Ruddlesden–Popper Ba3Zr2O7 was studied in r2SCAN meta-GGA, where its lattice thermal conductivity along the most conductive direction at 300 K (BTE, r2SCAN) equals 3.67 W/m-K.
Nb2Ni3Se8 (space group Pbam) was studied in HSE06 hybrid DFT, where its computed smallest direct gap equals 0.85 eV.
Zn2Si3O8 (space group P4332) was studied in MPB, on r2SCAN with the gap of HSE06, where its min. wavelength for anomalous dispersion (negative β2) in a waveguide equals 529 nm.
Zn3Al2Te6 (space group R3) was studied in r2SCAN meta-GGA, where its shear elastic modulus equals 21 GPa and its Young's modulus equals 53 GPa.